Simulation summary

1. MoAsBr, nanosheet: HSEsol (remark: doubtful) electron affinity 5.0 eV
2. schiavinatoite (BNbO4), (110) surface plane, 6.7 Å thick film: DFT (PBE) ionization potential 7.8 eV
3. W2GeSi3 (010) surface (Cmmm), 7.9 Å thick film: SevenNet-0 (machine-learned potential) surface energy 0.9 J/m²
4. Al5Zn2 (C2/m): DFT (PBE) density of states within about 0.4 eV of the Fermi level 0.375 states/eV per atom